r2SCAN gives Nb2MoO6 in P42nm a largest local moment of 1.09 Bohr magnetons, a μ0M of 0.00 T and an energetic preference for ferromagnetism over the lowest-lying alternative ordering of -53 meV per magnetic atom.